Calculations on Co4NbTi5 (space group P4/mmm) with TPSS yield a net magnetic moment μ of 0.33 μ_B/atom. Calculations on Ge4NiZr (space group P4/mmm) ((001) in-plane biaxial strain of +2%) with rMS-RPBEl yield a density of states within about 0.2 eV of the Fermi energy of 0.427 states/eV per atom. Calculations on InAl3BAs5 (space group Cm) with PBEsol yield a directionally averaged hole effective mass (harmonic mean) of 0.171 m_0. With r²SCAN, we obtain for Sb2SeY3 (space group Immm) a computed band gap of 0.00 eV. With SevenNet-l3i5 (machine-learned potential), we obtain for La2PtBi2 (space group P63/mmc) a min. optical phonon freq. at Γ (imag. as negative) of -46.45 cm⁻¹. With r²SCAN, we obtain for Al2Cd3Sr (space group P6/mmm) a density of states within about 0.2 eV of the Fermi energy of 0.324 states/eV per atom. With PBEsol, we obtain for B3Rh2 (space group P63/mmc) a V/N of 9.6 A^3/atom. With HSE06, we obtain for O8SrTiV2 (space group P-3m1) ((11-20) in-plane biaxial strain of +1.2%) a V/N of 14.8 A^3/atom. Calculations on CFe6N2 (space group P-31m) (under an applied pressure of 15 GPa) with SOGGA yield a net magnetic moment μ of 0.79 μ_B/atom. With LDA, we obtain for InAl3AsSb3 (space group R3m) a V/N of 28.5 A^3/atom. With PBEsol, we obtain for CdO6Sn2Zn (space group R3) an electron effective mass m* of 0.16 m_0. Calculations on S5Sn6 (space group C2/m) with r²SCAN yield a V/N of 25.2 A^3/atom. Calculations on Zr4MoGa (space group P4/mcc) with r²SCAN yield a C33 of 163.2 GPa, a C44 of 45.39 GPa, a Poisson's ratio (Voigt–Reuss–Hill average) of 0.365, a longitudinal wave speed cL in a polycrystal of 4.808 km s⁻¹, a polycrystalline shear wave velocity of 2.219 km s⁻¹ and a Debye temperature from elastic wave velocities of 271.1 K. Calculations on GaO3Sc (space group R-3) with PBEsol yield a static dielectric constant κ of 16.2. When K2ReCl6 (Fm-3m) is measured, the formation enthalpy is -1310.4 kJ/mol (298 K). With vdW-DF-cx, we obtain for antifluorite dipotassium hexachlororhenate (remark: not the ground state; doubtful: it includes the strain energy of another functional's geometry) a ΔHf of -1.70 eV/atom. Calculations on Hf2Mn2N (space group Cmmm) with PBEsol+SOC yield a computed band gap of 0.00 eV. With r²SCAN, we obtain for FePd4Ni4 (space group I4/mmm) (-1.5% biaxial strain in the (110) plane) a net magnetic moment μ of 0.84 μ_B/atom. Calculations on AgAuZnGeTe4 (space group I-4) with PBEsol yield a ΔHf of -0.09 eV/atom. With LDA, we obtain for Cr2Se2ClI (space group Pmm2) a maximum spin magnetic moment on a single atom of 2.863 μ_B. With r²SCAN, we obtain for AuCu4Rh (space group Pmmm) ((001) in-plane biaxial strain of +3%) a V/N of 13.3 A^3/atom. Calculations on Si3Y (space group Pm-3m) with LDA yield a density of states within about 0.4 eV of the Fermi energy of 0.422 states/eV per atom, a G_Hill of 56.00 GPa, an E_Hill of 140.7 GPa, a C11 of 146.4 GPa, a C12 of 70.15 GPa and a C13 of 71.13 GPa. Calculations on TaO2 (space group I41/a) (+1.5% shear strain between [110] and [001]) with HSE06 yield a nearest-neighbor distance averaged over all atoms of 1.974 Å, a minimum first-shell distance around Ta of 1.947 Å and a maximum distance from Ta to its first-shell neighbors of 2.151 Å. Calculations on C4H20Cl6Ir2O6 (space group P-1) ((001) in-plane biaxial strain of -0.8%) with r2SCAN+D3(BJ)-ATM (remark: doubtful) yield an electron effective mass m* of 4.05 m_0. Calculations on GePt7 (space group Fm-3m) (-1% axial strain in the [110] direction) with PET-OMat-S (machine-learned potential) yield a V/N of 15.6 A^3/atom.